Relaxed structures from a DFT study of the reaction AlH3(N(CH3)3)* → AlH2(N(CH3)3)* + H* on Al/Sc-terminated Al3Sc(111) precovered with 3.4 N(CH3)2 per nm²

They can include metastable forms and reference structures, such as a clean host or a free molecule. Learned potentials proposed many of the starting structures, and made any amorphous part.

A slab (Al48C8H24N4Sc16), relaxed in rev-vdW-DF2 with the first 32 atoms held:
100
Lattice="11.5808 0 0 -5.7904 10.0292 0 0 0 25" pbc="T T F"
Sc 0 0 6
Al 2.895 0 6
Sc 5.79 0 6
Al 8.686 0 6
Al -1.448 2.507 6
Al 1.448 2.507 6
Al 4.343 2.507 6
Al 7.238 2.507 6
Sc -2.895 5.015 6
Al 0 5.015 6
Sc 2.895 5.015 6
Al 5.79 5.015 6
Al -4.343 7.522 6
Al -1.448 7.522 6
Al 1.448 7.522 6
Al 4.343 7.522 6
Al 1.448 0.836 8.364
Al 4.343 0.836 8.364
Al 7.238 0.836 8.364
Al 10.133 0.836 8.364
Sc 0 3.343 8.364
Al 2.895 3.343 8.364
Sc 5.79 3.343 8.364
Al 8.686 3.343 8.364
Al -1.448 5.85 8.364
Al 1.448 5.85 8.364
Al 4.343 5.85 8.364
Al 7.238 5.85 8.364
Sc -2.895 8.358 8.364
Al 0 8.358 8.364
Sc 2.895 8.358 8.364
Al 5.79 8.358 8.364
Sc 8.71 1.663 10.647
Al 0.014 1.756 10.749
Al 1.484 4.176 10.74
Al 4.31 4.194 10.749
Al -4.345 9.185 10.685
Al -1.434 9.191 10.735
Al 4.303 9.18 10.731
Sc 2.933 1.667 10.787
Al 5.803 1.711 10.787
Al -1.483 4.185 10.764
Al 7.255 4.192 10.84
Sc -0.004 6.683 10.765
Al 2.881 6.703 10.794
Sc 5.768 6.65 10.764
Al 1.443 9.196 10.764
Al -2.883 6.708 10.865
Al 0.016 4.865 12.943
Sc -0.004 0.046 12.994
Al 7.288 2.494 12.963
Al -4.388 7.655 13.011
Al -2.928 9.861 13.022
Al 1.424 2.515 13.123
Al 4.319 7.642 13.083
Al 8.699 0.026 13.165
Sc 5.746 0.063 13.194
Al -1.435 2.543 13.168
Al 1.459 7.672 13.152
Al 5.803 4.872 13.316
Al 4.435 2.559 13.421
Sc 2.884 5.097 13.436
Al -1.328 7.544 13.391
Sc -2.935 5.151 13.512
N 4.58 1.222 14.911
N 6.845 5.292 14.963
N -1.815 6.522 15.027
H 6.691 0.818 15.119
H -0.066 5.286 15.21
H 2.483 1.366 15.301
H 8.274 3.695 15.26
H 5.636 7.009 15.335
N 2.737 5.75 15.392
H -3.378 7.898 15.512
H 2.344 3.678 15.606
H 3.064 7.822 15.646
C 5.751 0.891 15.722
C 3.426 1.139 15.822
C 7.468 4.261 15.793
C -0.743 5.904 15.822
C 6.051 6.138 15.868
C -2.535 7.374 15.985
H 6.751 3.48 16.11
C 2.468 4.586 16.224
C 2.819 6.924 16.233
H 3.333 0.13 16.259
H 5.206 5.563 16.283
H -0.122 6.672 16.323
H -0.189 9.965 16.258
H -1.853 8.135 16.417
H 5.976 1.668 16.48
H -1.169 5.249 16.607
H 3.541 1.86 16.653
H 7.917 4.707 16.697
H 6.657 6.513 16.709
H 1.54 4.701 16.824
H -2.916 6.776 16.831
H 1.862 7.116 16.765
H 3.296 4.39 16.94
H 3.59 6.809 17.025
